When Al3CoCu2HfZr2 (Amm2) is calculated with r²SCAN, the number of 3d electrons per copper atom in filled states is 9.6, the copper 3d band centre (filled states only, Fermi level at zero) is -3.55 eV, the number of 3p electrons per aluminum atom in filled states is 2.5 and the aluminum 3p band centre (filled states only, Fermi level at zero) is -2.90 eV. When Ba3Pd7Pt2 (R-3m) is calculated with r²SCAN, the number of 5p electrons per barium atom in filled states is 6.0, the barium 5p band centre (filled states only, Fermi level at zero) is -13.21 eV, the number of 4d electrons per palladium atom in filled states is 9.4, the palladium 4d band centre (filled states only, Fermi level at zero) is -2.49 eV, the number of 5d electrons per platinum atom in filled states is 9.1 and the platinum 5d band centre (filled states only, Fermi level at zero) is -2.47 eV. When F5MgNi (P2_1/c) is calculated with r2SCAN+U, the number of 3d electrons per nickel atom in filled states is 7.8, the Ni 3d-band center vs. VBM (occupied states) is -2.85 eV, the number of 2p electrons per fluorine atom in filled states is 5.7 and the F 2p-band center vs. VBM (occupied states) is -2.36 eV. When Ba2CuPd4Sb3 (P-4m2) is calculated with r²SCAN, the number of 5p electrons per barium atom in filled states is 6.0, the barium 5p band centre (filled states only, Fermi level at zero) is -13.32 eV, the number of 4d electrons per palladium atom in filled states is 9.4, the palladium 4d band centre (filled states only, Fermi level at zero) is -3.03 eV, the number of 3d electrons per copper atom in filled states is 9.8 and the copper 3d band centre (filled states only, Fermi level at zero) is -2.10 eV. We ran r²SCAN on Ca2Pt4Si3Sn (P-4m2) and found that its number of 3p electrons per silicon atom in filled states is 3.0 and its silicon 3p band centre (filled states only, Fermi level at zero) is -4.06 eV. When Ni2TiGa (P63/mmc) is calculated with r²SCAN, the number of 3d electrons per nickel atom in filled states is 8.8, the nickel 3d band centre (filled states only, Fermi level at zero) is -2.38 eV, the number of 3d electrons per titanium atom in filled states is 2.9, the titanium 3d band centre (filled states only, Fermi level at zero) is -2.50 eV, the number of 4s electrons per gallium atom in filled states is 1.3 and the gallium 4s band centre (filled states only, Fermi level at zero) is -7.52 eV. We ran r2SCAN+U+rVV10 on Cl8Fe2FrNa (C2/m) and found that its number of 3d electrons per iron atom in filled states is 5.8, its Fe 3d-band center vs. VBM (occupied states) is -5.19 eV, its number of 3p electrons per chlorine atom in filled states is 5.6 and its Cl 3p-band center vs. VBM (occupied states) is -1.34 eV. When Br6CsPbY (P312) is calculated with r2SCAN+rVV10, the number of 5p electrons per cesium atom in filled states is 6.0, the Cs 5p-band center vs. VBM (occupied states) is -6.69 eV, the number of 6s electrons per lead atom in filled states is 2.0, the Pb 6s-band center vs. VBM (occupied states) is -6.09 eV, the number of 6p electrons per lead atom in filled states is 1.3 and the number of 4d electrons per yttrium atom in filled states is 1.6. When C8H14MgN4O8 (P21/c) is calculated with r2SCAN+rVV10, the number of 1s electrons per hydrogen atom in filled states is 0.5 and the H 1s-band center vs. VBM (occupied states) is -6.91 eV. We ran r²SCAN on Cu2Ga2Pt (C2/m) and found that its number of 5d electrons per platinum atom in filled states is 9.0, its platinum 5d band centre (filled states only, Fermi level at zero) is -3.97 eV, its number of 3d electrons per copper atom in filled states is 9.7, its copper 3d band centre (filled states only, Fermi level at zero) is -3.39 eV, its number of 4s electrons per gallium atom in filled states is 1.2 and its gallium 4s band centre (filled states only, Fermi level at zero) is -7.36 eV. We ran r²SCAN on Au6CrZn (P4/mmm) and found that its number of 3d electrons per chromium atom in filled states is 5.0, its chromium 3d band centre (filled states only, Fermi level at zero) is -1.44 eV, its number of 5d electrons per gold atom in filled states is 9.7, its gold 5d band centre (filled states only, Fermi level at zero) is -4.70 eV, its number of 3d electrons per zinc atom in filled states is 10 and its zinc 3d band centre (filled states only, Fermi level at zero) is -7.82 eV. When Ga5Ni2Zr (I4/mmm) is calculated with r²SCAN, the number of 4d electrons per zirconium atom in filled states is 3.4, the zirconium 4d band centre (filled states only, Fermi level at zero) is -2.58 eV, the number of 3d electrons per nickel atom in filled states is 8.9, the nickel 3d band centre (filled states only, Fermi level at zero) is -2.22 eV, the number of 4s electrons per gallium atom in filled states is 1.1 and the gallium 4s band centre (filled states only, Fermi level at zero) is -7.10 eV.